formula & space group & method & result \\
\hline
ErNiGa & Pnma & DFT-r2SCAN & dNN(Ni–Ga) 2.47 Å; dNN(Er–Ni) 2.79 Å \\
Cs2CaAt2Cl2 & I4/mmm & r2SCAN+rVV10 & dNN(Ca–Cl) 2.73 Å; dNN(Ca–At) 3.21 Å; dNN(Cs–Cl) 3.67 Å \\
Ca3AlSb3 & Cmce & r2SCAN+rVV10 & dNN(Al–Sb) 2.64 Å; dNN(Ca–Al) 3.15 Å; dNN(Ca–Sb) 3.15 Å \\
GdCl3 & Cmcm & r2SCAN+rVV10 & dNN(Gd–Cl) 2.69 Å \\
Sr2RhInN & P4/mmm & DFT-r2SCAN & dNN(Rh–N) 1.90 Å; dNN(Sr–N) 2.77 Å; dNN(Sr–In) 3.36 Å \\
CaVF5 & P21/c & r2SCAN+U & dNN(V–F) 1.87 Å; dNN(Ca–F) 2.22 Å \\
ordered Cs0.5Rb0.5ClF & I4mm & DFT-r2SCAN & dNN(Cl–Cl) 2.10 Å; dNN(Cl–F) 2.27 Å; dNN(Rb–F) 2.71 Å; dNN(Cs–F) 2.95 Å \\
Au3Ga2Bi & Pmmn & DFT-r2SCAN & dNN(Au–Ga) 2.54 Å; dNN(Au–Bi) 3.08 Å \\
LiSr3Os2O9 & P-3m1 & DFT-r2SCAN & dNN(Os–O) 1.87 Å; dNN(Li–O) 2.05 Å; dNN(Sr–O) 2.72 Å \\
Sb11S18 & P1 & r2SCAN+rVV10 & dNN(Sb–S) 2.36 Å \\
Pd3InSb2 & Cmcm & DFT-r2SCAN & dNN(Pd–Sb) 2.71 Å; dNN(Pd–In) 2.77 Å \\
Na2HgSnCl6 & R3 & r2SCAN+rVV10 & dNN(Hg–Cl) 2.62 Å; dNN(Na–Cl) 2.73 Å; dNN(Sn–Cl) 2.75 Å \\